{"formula": "MgSc2SiO6", "sg": "#148", "xc": "GGA-PBEsol", "elastic constant C33 [GPa]": 252.3, "elastic constant C44 [GPa]": 80.49, "Poisson's ratio (Hill average)": 0.247, "longitudinal speed of sound in a polycrystal [km/s]": 8.299, "transverse speed of sound in a polycrystal [km/s]": 4.812, "elastic Debye temperature [K]": 741.6}
{"formula": "CrSn3", "sg": "I4/mmm", "xc": "GGA-PBEsol", "lowest optical phonon at the zone centre (negative if imaginary) [cm⁻¹]": 35.90}
{"formula": "ordered Cs0.5Rb0.5Br0.5I0.5", "sg": "#123", "xc": "PET-OMAD-S (machine-learned potential)", "volume [Å³/atom]": 48.6}
{"formula": "Nb2Co7", "sg": "#12", "xc": "r²SCAN", "remark": "doubtful: it includes the strain energy of another functional's geometry", "formation energy [eV/atom]": -0.03}